DFT results

- hydroxylated (101) face of α-cristobalite (SiO$_2$) bearing 4.9 Q³ silanols per nm², etch step (*CH2)SiF3 + HF(g) + NH3(g) → *CH3 + NH3(g) + SiF4(g) (HF breaking the last Si-C back bond, with NH3 as the proton's relay), 1.63 nm² surface cell: HSE06-D3(BJ)//r²SCAN+rVV10 (remark: r2SCAN+rVV10 missed its lab check on barriers; a barrierless path may exist; a higher saddle may lie on the way; a proton is already shared or passed in the adsorbed state; the saddle covers only a later part of the step) energy barrier from the adsorbed reactants to the transition state 1.59 eV